Formula  Symmetry  Case  Method  Volume per atom [Å³ per atom]
Y4RhTe3  Cmmm, No. 65  -  SevenNet-l3i5 (machine-learned potential)  29
TaGeW2Si2  Amm2, No. 38  pressurized to 5 GPa  DFT-HSE06  15